Within transition-state theory on r2SCAN+rVV10, the reaction Si2H6(g) → SiH3* + SiH3* (dissociative adsorption; SiH3 goes to the Ge atom and SiH3 to the Si atom) at the two atoms of one dimer (bare Ge and bare Si) on otherwise H-passivated Ge(001)-2×1 surface (2.56 nm² simulation cell) (remark: this method missed its lab check on barriers) is found to have a log rate (base 10, s⁻¹ per free site) with the gas at 1 Torr as the initial state, at 300 °C of 0.3, a log rate (base 10, s⁻¹ per free site) with the gas at 1 Torr as the initial state, at 400 °C of 0.6, a log rate (base 10, s⁻¹ per free site) with the gas at 1 Torr as the initial state, at 500 °C of 0.8, a log10 k_ads→TS (k in s⁻¹) at 300 °C of 6.9, a log10 k_ads→TS (k in s⁻¹) at 400 °C of 7.7 and a log10 k_ads→TS (k in s⁻¹) at 500 °C of 8.3.